First-principles data

r2SCAN+rVV10 run on bare platinum(111), tricarbonyl(trimethylenemethane)ruthenium adsorbed on a full inhibitor layer of butylphosphonic acid (bound by BuPO3H2 → PC4H10O3* + ½ H2; 4.8 per nm²), less one molecule per cell,, 1.67 nm² surface unit cell (remark: the reference layer relaxed to a lower form) finished: minimum H(molecule)–O(inhibitor) distance = 2.38 Å, vertical position of the precursor's Ru atom relative to the topmost non-hydrogen atom of the unperturbed layer, positive above = 2.0 Å, net molecular charge in the adsorbed state (Bader partitioning) = 0.00 e
r2SCAN+rVV10 run on bare (100) face of TiN, bis(ethylcyclopentadienyl)ruthenium adsorbed on a full inhibitor layer of methanesulfonic acid (bound by MeSO3H → CH3SO3* + ½ H2; 5.6 per nm²), 1.78 nm² surface unit cell finished: minimum H(molecule)–O(inhibitor) distance = 2.30 Å, vertical position of the precursor's Ru atom relative to the topmost non-hydrogen atom of the unperturbed layer, positive above = 3.9 Å, net molecular charge in the adsorbed state (Bader partitioning) = 0.02 e